First-principles data

crystal  symmetry  system  theory  remark  result
InAuS3  C2/c, monoclinic  +1.2% biaxial strain in the (100) plane  PBE  -  unit cell dimension a 5.387 Å; lattice parameter b 12.26 Å; lattice constant c 7.501 Å; ρ 5.799 g/cm3; average distance from each atom to its closest neighbor 2.425 Å; shortest In–neighbor distance in the first coordination shell 2.584 Å
CsReS4  I4_1/amd, tetragonal  -  PBE  -  softest optical mode frequency at q = 0 (negative if unstable) -28.39 cm^-1
Au5Ag6Sn3  P3m1, trigonal  -  SevenNet-0 (machine-learned potential)  without LO-TO splitting  highest phonon wavenumber at q = 0 (without LO–TO splitting) 149 cm^-1
HfCoSi  F-43m, cubic  -2.25% biaxial strain in the (110) plane  PBEsol  -  electronic DOS in a window of about ±0.2 eV centered on the Fermi energy 1.517 states/eV per atom; Fermi velocity averaged over the Fermi surface 1.693 10⁵ m/s; spin polarisation in the vicinity of the Fermi level -16.74 %; largest single-site spin moment (m_max) 0.313 μ_B; energy relative to the unstrained structure 12.15 meV/atom; mean in-plane stress σ∥ (positive = tensile) -5.576 GPa
InAlPSb  Pmm2, orthorhombic  -  PBE0@PBE  -  calculated bandgap energy 1.3 eV
PdNi6Cu2Sn3  P-3m1, trigonal  at 4.5 GPa  PBE  -  calculated bandgap energy 0.0 eV
AlVTe4  P-6m2, hexagonal  -  r²SCAN  -  total magnetic moment per atom 0.2 μB/atom
Sr2NbTiO6  P4/mmm, tetragonal  -  PBE  -  ρ 5.322 g/cm3; average distance from each atom to its closest neighbor 2.149 Å; unit cell dimension a 4.007 Å; lattice constant c 8.007 Å; average distance from the Nb site to its 6 nearest neighbors 2.006 Å
WNb  Cmmm  on the lattice of WMo  PBE  -  bulk modulus B0 295 GPa
NbMo  Cmmm, orthorhombic  -  PBE  -  electronic DOS in a window of about ±0.2 eV centered on the Fermi energy 0.631 states/eV per atom; Fermi velocity averaged over the Fermi surface 7.462 10⁵ m/s
CaLa2S4  I-42d, tetragonal  +2% biaxial strain in the (001) plane  SevenNet-0 (machine-learned potential)  -  energy relative to the unstrained structure 6.380 meV/atom; mean in-plane stress σ∥ (positive = tensile) 2.086 GPa
HfZr3N4  Cmmm, orthorhombic  -  optB88-vdW  doubtful: it includes the strain energy of another functional's geometry  E_form -2.1 eV per atom